First-principles data

Q: What does rev-vdW-DF2//r2SCAN+rVV10 give for the reaction Y-O-H* + LaCp3 → Y-O-La(C5H5)2* + CpH (next cycle's ligand exchange; following O-H* + YCp3 → O-Y(C5H5)2* + CpH and then O-Y(C5H5)2* + H2O → O-Y(C5H5)(OH)* + CpH and then O-Y(C5H5)(OH)* + H2O → O-Y(OH)2* + CpH; the grafted Y is bonded to three O and one OH of the surface) on α-cristobalite SiO2(101) surface with 4.9 single silanol groups/nm² (periodic cell with a 1.63 nm² cross section) (remark: r2SCAN+rVV10 missed its lab check on barriers; a surface group had already gained or lost an atom, unlike in the equation; the starting fragment isn't quite the equation's)?
A: The ΔE‡ relative to the adsorbed reactants is 1.02 eV, the E_TS relative to the separated reactants is -0.76 eV, the reverse barrier from the adsorbed products is 0.19 eV and the effective barrier with desorption included (largest climb from any state to a later one along the reaction path) is 1.53 eV.